{"compound": "slab model of the monoclinic ZrO2 (100) surface (P21/c, free-standing, 6 cation layers)", "system": "with 1 HF taken up on each face per 28 Å² cell", "method": "r²SCAN+rVV10", "remark": "the same calculation in HSE06 missed its lab check; sensitive to the arrangement of H; the k-mesh can miss a band edge", "mean bulk-based ionization potential (IP) of the top and bottom surfaces [eV]": 8.23}
{"compound": "isolated slab with 6 metal-atom layers built from bulk P42/nmc Hf0.5Zr0.5O2 in the (001) orientation", "system": "indexed on a 3.6 × 3.6 × 5.2 Å cell, Hf and Zr in alternate planes, with 2 NH3 taken up on each face per 26 Å² cell", "method": "r²SCAN+rVV10", "remark": "not checked against measurements; it may have no barrier to the lower form; sensitive to the arrangement of H; only metastable; the k-mesh can miss a band edge", "average ionization potential of the two surfaces [eV]": 4.39}
{"compound": "a free-standing (101) film of 5 cation layers cut from tetragonal (P42/nmc) HfO2", "system": "indexed on a 3.6 × 3.6 × 5.2 Å cell, with 2 × (O replaced by NH) on each face per 45 Å² cell", "method": "one-shot HSE06 on r²SCAN+rVV10 orbitals and geometries", "remark": "not checked against measurements; it may have no barrier to the lower form; sensitive to the arrangement of H; only metastable; the k-mesh can miss a band edge", "average ionization potential of the two surfaces [eV]": 6.11, "mean of the top- and bottom-surface EAs [eV]": 1.02, "calculated band gap (counting any surface states) [eV]": 5.09}
{"compound": "free-standing α-PbO2-type (Pbcn) TiO2(001) slab with 7 cation layers", "system": "indexed on a 4.5 × 5.5 × 4.9 Å cell, bare", "method": "r²SCAN+rVV10", "remark": "not checked against measurements; the k-mesh can miss a band edge", "average ionization potential of the two surfaces [eV]": 7.25, "mean of the top- and bottom-surface EAs [eV]": 4.33, "calculated band gap (counting any surface states) [eV]": 2.91}
{"compound": "a free-standing (-111) film of 6 cation layers cut from monoclinic (P21/c) ZrO2", "system": "bare, doped with 1 Sr for Zr and 1 O vacancy per 44 Å² cell, dopants in the second cation layer", "method": "one-shot HSE06 on r²SCAN+rVV10 orbitals and geometries", "remark": "not checked against measurements; the k-mesh can miss a band edge", "ionisation energy at the face closer to the dopants [eV]": 7.36, "ionization energy (IE) on the side opposite the dopants [eV]": 7.53, "surface electron affinity on the side of the slab closer to the dopants [eV]": 2.34, "electron affinity (EA) at the face farther from the dopants [eV]": 2.51, "calculated band gap (counting any surface states) [eV]": 5.02}